Computed values

HSE06 gives tetragonal K2HgGeSe4 [#121] a calculated E_gap of 2.4 eV. r2SCAN+rVV10 gives tetragonal CuFe2O2F4 [#136] a highest magnetic moment on any atom of 3.83 μB, a magnetic polarization J of 0.00 T and a lowest energy among non-FM spin configurations, referenced to FM of -33 meV per magnetic atom. PBE gives tetragonal ThTi2Si2C [#123] a heat of formation of -0.8 eV atom⁻¹. r2SCAN+rVV10 predicts that orthorhombic NiFeO2F [#62] has a ρ of 5.29 g/cm^3, an energy above the convex hull of competing phases of 128 meV atom⁻¹ and an E_coh of 4.97 eV atom⁻¹. r2SCAN predicts that tetragonal Ba4Co2Ti2O11 [#139] has a V/N of 13 Å^3/atom. r2SCAN+U predicts that hexagonal RbMnI3 [#194] has a magnetic moment per atom of 0.0 Bohr magnetons per atom. PBE predicts that Ba2Si [Pnma] has a magnetic moment per atom of 0.0 Bohr magnetons per atom. PBE predicts that triclinic La2Lu2Hf3O12 [#2] has a ρ of 8.45 g/cm^3, an energy above the convex hull of competing phases of 46 meV atom⁻¹ and an E_coh of 7.34 eV atom⁻¹. r2SCAN gives orthorhombic Ti5Be2B4 [#65] a ρ of 4.18 g/cm^3, an E_coh of 5.68 eV atom⁻¹ and a Fermi-level density of states of 0.448 per eV per atom. r2SCAN gives triclinic CoCrVO7 [#1] a heat of formation of -1.8 eV atom⁻¹. r2SCAN predicts that trigonal KGdZr4S6 [#164] has a highest magnetic moment on any atom of 7.02 μB, a magnetic polarization J of 0.00 T, an unsigned degree of spin polarisation at E_F of 0.0 % and a lowest energy among non-FM spin configurations, referenced to FM of -8 meV per magnetic atom. r2SCAN predicts that rhombohedral ScAlCO [#166] has a ρ of 3.58 g/cm^3, an energy above the convex hull of competing phases of 15 meV atom⁻¹ and an E_coh of 6.43 eV atom⁻¹. PBE predicts that monoclinic CsNaSn2 [#15] has a ρ of 3.72 g/cm^3, an energy above the convex hull of competing phases of 21 meV atom⁻¹ and an E_coh of 2.30 eV atom⁻¹. r2SCAN+U gives trigonal V3(P2O7)F2 [#164] a heat of formation of -2.5 eV atom⁻¹. PBE predicts that tetragonal LaIrB [#129] (without spin polarization) has a heat of formation of -0.5 eV atom⁻¹. r2SCAN predicts that orthorhombic UWB4 [#55] has a V/N of 11 Å^3/atom. r2SCAN+U predicts that Ba2Fe2O5 [P21/m] has a heat of formation of -2.3 eV atom⁻¹. PBE predicts that orthorhombic GaAlN2 [#33] has a heat of formation of -0.9 eV atom⁻¹. PBE gives hexagonal CaCdSn [#189] a V/N of 27 Å^3/atom. r2SCAN gives orthorhombic Na2LiPO4 [#31] a high-frequency dielectric constant ε_∞ (r2SCAN) of 2.25. r2SCAN+U predicts that monoclinic Li2SnV3O8 [#9] (remark: the magnetic order is undecided) has a magnetic moment per atom of 0.4 Bohr magnetons per atom. PBE predicts that cubic TiVOsSi [#216] has a calculated minimum direct band gap of 0.53 eV. r2SCAN predicts that NaMo3Te3 [P63/m] has a V/N of 25 Å^3/atom. r2SCAN+rVV10 predicts that tetragonal Rb4Cu4Br7Cl4 [#123] has a magnetic moment per atom of 0.0 Bohr magnetons per atom.